Task: estimate the transition-state theory on r2SCAN+rVV10 (no better than guessing on published processes) result for the initial uptake of (ethylcyclopentadienyl)(pyrrolyl)ruthenium after the inhibitor aniline (100 Pa; a layer with a one-molecule gap in each cell wherever it stays) on bare Ru(0001) versus methylated amorphous SiO2 (SiOCH model) with 2.8 Si-CH3 per nm² and 1.4 OH per nm² (precursor gas at 10 Pa) (remark: this method missed its lab check on sticking probabilities; first steps on ideal surfaces, not a film's selectivity; one patch of a glass that a learned potential made; the slab may have a lower form; this approach missed its lab check on selectivity; uptake on Ru(0001) may be too high; uptake on SiOCH is rough).
Answer: log10 of the uptake rate on Ru(0001) over that on SiOCH (150 °C) 13.9, log10 of the uptake rate on Ru(0001) over that on SiOCH (250 °C) 11.4 and log10 of the uptake rate on Ru(0001) over that on SiOCH (350 °C) 9.7